{"formula": "monoclinic InTl5Au6Ba2", "sg": "Pm, #6", "xc": "r2SCAN", "volume per atom [Å³ per atom]": 26.1}
{"formula": "rhombohedral Pb3CdSe2Te2", "sg": "R3m, #160", "xc": "HSE06", "E_form [eV per atom]": -0.51}
{"formula": "FrK2Ag3Sb2", "sg": "R-3m", "xc": "PET-MAD-S 1.6 (machine-learned potential)", "E_form [eV per atom]": -0.42}
{"formula": "orthorhombic V3Mn5", "sg": "Cmmm, #65", "xc": "MACE-MPA-0 (machine-learned potential)", "minimum optical phonon frequency ω_min at the Γ point (imaginary modes negative) [cm⁻¹]": 151.5}
{"formula": "tetragonal TaZr5Si4", "sg": "P4/m, #83", "xc": "LDA", "electronic DOS in a window of about ±0.2 eV centered on the Fermi energy [states/eV per atom]": 0.639}
{"formula": "RbGaHf2O6", "sg": "P4/mmm", "case": "+4.5% biaxial strain in the (110) plane", "xc": "PBEsol", "volume per atom [Å³ per atom]": 15.3}
{"formula": "CaAs", "sg": "P-62m", "case": "+0.5% uniaxial strain along [0001]", "xc": "PBEsol", "electronic DOS in a window of about ±0.4 eV centered on the Fermi energy [states/eV per atom]": 0.150, "strain energy Es [meV per atom]": 0.189, "uniaxial normal stress (compression negative) [GPa]": 0.438}
{"formula": "orthorhombic ordered Cd0.5Zn0.5PbO2", "sg": "Imm2, #44", "xc": "rev-vdW-DF2", "volume per atom [Å³ per atom]": 18.6}
{"formula": "Hf2ZnAl", "sg": "Pmmm", "xc": "HSE12", "theoretical band gap [eV]": 0.00}
{"formula": "rhombohedral CSi5", "sg": "R32, #155", "xc": "GFN1-xTB (tight binding)", "incompressibility [GPa]": 105}
{"formula": "tetragonal chromium nitride (CrN)", "sg": "I4/mmm, #139", "case": "ε_[100] = -1%, uniaxial", "xc": "TASK", "electronic DOS in a window of about ±0.4 eV centered on the Fermi energy [states/eV per atom]": 0.277, "maximum spin magnetic moment on a single atom [μB]": 2.771, "expt.": "unstrained CrN (NaCl type): ordered moment = 2.4 μB (for Cr, low temperature, neutron diffraction)"}
{"formula": "cubic InPd3", "sg": "Pm-3m, #221", "xc": "r2SCAN-L", "electronic DOS in a window of about ±0.2 eV centered on the Fermi energy [states/eV per atom]": 0.795, "mean carrier speed at the Fermi energy [10⁵ m/s]": 3.471}
{"formula": "tetragonal Be3Hg2S4Se", "sg": "I-4m2, #119", "xc": "r2SCAN", "elastic stiffness coefficient c13 [GPa]": 61.59, "elastic stiffness coefficient c33 [GPa]": 124.3, "elastic stiffness coefficient c44 [GPa]": 40.68, "Poisson's ratio νH in the Hill approximation": 0.302, "polycrystalline longitudinal elastic wave velocity vl [km/s]": 4.723, "polycrystalline shear wave velocity [km/s]": 2.513}
{"formula": "rhombohedral In3ScS6", "sg": "R-3, #148", "xc": "r2SCAN", "directionally averaged hole effective mass (harmonic mean) [m_0]": 0.957, "total energy with respect to the R3-ordered phase [meV per atom]": -8.873}
{"formula": "trigonal ordered TiSe1.75Te0.25", "sg": "P3m1, #156", "xc": "r2SCAN+SOC", "electronic DOS in a window of about ±0.4 eV centered on the Fermi energy [states/eV per atom]": 0.353}
{"formula": "rhombohedral palladium trifluoride (PdF3)", "sg": "R-3c, #167", "case": "biaxial ε∥ = +3.6%, (10-10) plane", "xc": "r2SCAN", "theoretical band gap [eV]": 0.00}
{"formula": "WAl2", "sg": "P6422", "case": "at 2 GPa", "xc": "LAK", "electronic DOS in a window of about ±0.2 eV centered on the Fermi energy [states/eV per atom]": 0.685}
{"formula": "tetragonal Ga2CS", "sg": "P-4m2, #115", "xc": "rVV10", "directionally averaged hole effective mass (harmonic mean) [m_0]": 0.317}
{"formula": "rhombohedral Zn7Zr6", "sg": "R-3m, #166", "xc": "PBEsol", "minimum optical phonon frequency ω_min at the Γ point (imaginary modes negative) [cm⁻¹]": 80.37}
{"formula": "orthorhombic CdPbSn2Te4", "sg": "Cmmm, #65", "xc": "PBEsol", "incompressibility [GPa]": 49}
{"formula": "monoclinic C18H10Cl2N2", "sg": "P2_1/c, #14", "xc": "HISS", "theoretical minimum direct energy gap [eV]": 3.252, "directionally averaged hole effective mass (harmonic mean) [m_0]": 3.590}
{"formula": "tetragonal AuV", "sg": "P4/mmm, #123", "case": "ε_[001] = +1.5%, uniaxial", "xc": "OFR2", "electronic DOS in a window of about ±0.2 eV centered on the Fermi energy [states/eV per atom]": 1.160, "mean carrier speed at the Fermi energy [10⁵ m/s]": 3.542, "strain energy Es [meV per atom]": 0.724, "uniaxial normal stress (compression negative) [GPa]": 1.760}
{"formula": "monoclinic ordered Li0.5Na0.5BiTe2", "sg": "P2/m, #10", "xc": "r2SCAN", "lattice parameter a [Å]": 7.702, "b-axis length [Å]": 4.445, "lattice constant c [Å]": 7.787, "density [g/cm3]": 6.320, "⟨dNN⟩ [Å]": 3.143}
{"formula": "BaIrSiO6", "sg": "P312", "xc": "r2SCAN", "magnetization M [μB per atom]": 0.33}